Simulation summary

Within r²SCAN+rVV10, lead incorporated on the silicon sublattice (Pb_{Si}) in V3Mn4Si (R-3m) (site fraction 1/4) (remark: doubtful) is found to have a density of states within about 0.4 eV of the Fermi energy of 0.551 states/eV per atom, a spin polarization near the Fermi level of 20.61 %, a net spin magnetisation per cell of 17.88 μB and a highest spin moment of any atom of 2.692 μB.
Ba2SnGe (P21/m) was studied in DFT (r2SCAN), where its density of states within about 0.4 eV of the Fermi energy equals 0.454 states/eV per atom.
Within vdW-DF-cx, La8SiSb5Bi2 (Fmmm) (middle pair) is found to have a density of states within about 0.4 eV of the Fermi energy of 0.455 states/eV per atom.
Fe4Al3B2 (P4/mmm) was studied in OFR2, where its density of states within about 0.4 eV of the Fermi energy equals 0.485 states/eV per atom.
ScHf5N6 (C2/m) was studied in OFR2, where its density of states within about 0.4 eV of the Fermi energy equals 0.297 states/eV per atom.
Within DFT (r2SCAN), Si substituting for Ga (14-fold site) in MgRu4FeGa2 (P4/mmm) (1 in 8) (remark: not the ground state) is found to have a density of states within about 0.4 eV of the Fermi energy of 0.762 states/eV per atom, a spin polarization near the Fermi level of 22.20 %, a net spin magnetisation per cell of 8.991 μB and a highest spin moment of any atom of 2.812 μB.
Within DFT (PBEsol), a neutral selenium-site vacancy (VSe) (site 3 of 4) in a sheet of Nb3ReSe8 (36-atom supercell) is found to have a density of states within about 0.4 eV of the Fermi energy of 0.402 states/eV per atom, a net spin magnetisation per cell of 0.000 μB and a highest spin moment of any atom of 0.000 μB.
Sn substituting for Pd in Pd6S (P-31c) (1 in 36) was studied in hybrid DFT (HSE06), where its density of states within about 0.4 eV of the Fermi energy equals 0.376 states/eV per atom.
A neutral interstitial boron atom (B_{i}) in NbCr2Se6 (C2/m) (27-atom supercell) was studied in rVV10, where its density of states within about 0.4 eV of the Fermi energy equals 0.438 states/eV per atom, its spin polarization near the Fermi level equals 44.02 %, its net spin magnetisation per cell equals 15.99 μB and its highest spin moment of any atom equals 2.763 μB.
Arsenic incorporated on the sulfur sublattice (AsS) (site 3 of 5) in Hf3S5Te (P3m1) (site fraction 1/20) was studied in DFT (LDA), where its density of states within about 0.4 eV of the Fermi energy equals 0.210 states/eV per atom.
Palladium incorporated on the cobalt sublattice (PdCo) (next to 3 Co and 5 Ni) in Y2Co5Ni5 (Pmmm) (site fraction 1/10) was studied in DFT (r2SCAN), where its density of states within about 0.4 eV of the Fermi energy equals 0.818 states/eV per atom, its spin polarization near the Fermi level equals -61.93 %, its net spin magnetisation per cell equals 19.24 μB and its highest spin moment of any atom equals 1.947 μB.
Within DFT (r2SCAN), Ti2Ta2N3 (Fmmm) is found to have a density of states within about 0.4 eV of the Fermi energy of 0.446 states/eV per atom.
Within mBEEF, a neutral Te-on-Ti antisite (next to 6 Se) in Hf3Ti2Se9Te (P3m1) (45-atom cell) is found to have a density of states within about 0.4 eV of the Fermi energy of 0.207 states/eV per atom.
Ca6Sn2NS (Fm-3m) was studied in DFT (LDA), where its density of states within about 0.4 eV of the Fermi energy equals 0.516 states/eV per atom.
A neutral rhodium-on-tin antisite defect (RhSn) (7-fold site) in Rh3Sn7 (Im-3m) (40-atom supercell) was studied in hybrid DFT (HSE06), where its density of states within about 0.4 eV of the Fermi energy equals 0.302 states/eV per atom.
Bromine incorporated on the boron sublattice (BrB) in WB (C2/c) (site fraction 1/14) was studied in HISS, where its density of states within about 0.4 eV of the Fermi energy equals 0.259 states/eV per atom.